Calculated properties

Crystal, Symmetry, System, Functional, Result
2H-MoSe2, -, silicon dopant on a selenium site (SiSe), DFT-HSE06, "distance from the Si atom to its nearest neighbour, Mo (charge 0) 2.36 Å; displacement of the Si atom from the lattice site (charge 0) 0.39 Å"
2H-MoS2, #194, silicon dopant on a sulfur site (SiS), DD-RSH-CAM, "distance from the Si atom to its nearest neighbour, Mo (charge 0) 2.40 Å; displacement of the Si atom from the lattice site (charge 0) 0.03 Å; distance from the Si atom to its nearest neighbour, Mo (charge -1) 2.45 Å; displacement of the Si atom from the lattice site (charge -1) 0.09 Å"